Task: estimate the DFT-r2SCAN result for Ti3CrC (space group P2/m, monoclinic) (remark: the magnetic order is undecided).
Answer: magnetic moment 0.30 μB/atom

Task: estimate the DFT-r2SCAN result for Fe4Co3NiSi16 (space group P4/mmm).
Answer: magnetic moment 0.00 μB/atom

Q: What does r2SCAN+rVV10 give for AgSbTe (space group P2_1/c, monoclinic)?
A: The magnetic moment is 0.00 μB/atom.

Q: What does DFT-r2SCAN give for K3Na2SiP3 (space group P21/c)?
A: The magnetic moment is 0.00 μB/atom.

Q: What does DFT-r2SCAN give for Zr3MoN5 (space group P-1, triclinic)?
A: The magnetic moment is 0.00 μB/atom.

Q: What does DFT-r2SCAN give for LiZnTiF7 (space group R3, rhombohedral)?
A: The magnetic moment is 0.00 μB/atom.

Task: estimate the DFT-r2SCAN result for TiV3B8 (space group P6/mmm).
Answer: magnetic moment 0.00 μB/atom

Task: estimate the r2SCAN+U result for Fe3MoO6 (space group R3, rhombohedral).
Answer: magnetic moment 0.20 μB/atom

Task: estimate the DFT-r2SCAN result for LiAg6Ni4O12 (space group P2/m, monoclinic).
Answer: magnetic moment 0.04 μB/atom

Q: What does r2SCAN+U give for Mn2HfWO6 (space group P1, triclinic)?
A: The magnetic moment is 0.80 μB/atom.

Q: What does DFT-r2SCAN give for Nb2V6BeB4 (space group I4/mcm, tetragonal)?
A: The magnetic moment is 0.00 μB/atom.

Task: estimate the r2SCAN+rVV10 result for Y2FeS5 (space group Pnnm, orthorhombic).
Answer: magnetic moment 0.00 μB/atom

Task: estimate the DFT-r2SCAN result for BaYCuO3 (space group Pbcm, orthorhombic).
Answer: magnetic moment 0.00 μB/atom

Q: What does r2SCAN+rVV10 give for MnZrSe3 (space group P2_1/m, monoclinic)?
A: The magnetic moment is 0.02 μB/atom.

Q: What does DFT-r2SCAN give for Y3Mg2NbN6 (space group C2/m, monoclinic)?
A: The magnetic moment is 0.00 μB/atom.

Task: estimate the DFT-r2SCAN result for TlInO3 (space group R-3, rhombohedral).
Answer: magnetic moment 0.00 μB/atom

Q: What does DFT-r2SCAN give for Be13C5N2 (space group P-3m1, trigonal)?
A: The magnetic moment is 0.00 μB/atom.

Task: estimate the DFT-r2SCAN result for Ba2MgAlN3 (space group C2/c, monoclinic).
Answer: magnetic moment 0.00 μB/atom

Task: estimate the r2SCAN+rVV10 result for YCuNiS4 (space group Fmmm, orthorhombic) (remark: the magnetic order is undecided).
Answer: magnetic moment 0.12 μB/atom

Task: estimate the DFT-HSE06 result for In2WO3 (space group P-1, triclinic).
Answer: magnetic moment 0.00 μB/atom

Q: What does r2SCAN+rVV10 give for GaSi2Sb (space group P3, trigonal)?
A: The magnetic moment is 0.00 μB/atom.

Task: estimate the r2SCAN+U result for BiV2O5 (space group P2_1/c, monoclinic).
Answer: magnetic moment 0.00 μB/atom

Task: estimate the r2SCAN+rVV10 result for Y3AlSb4 (space group Cmmm, orthorhombic).
Answer: magnetic moment 0.00 μB/atom

Q: What does DFT-r2SCAN give for Cu3NbO4 (space group I-42m, tetragonal)?
A: The magnetic moment is 0.00 μB/atom.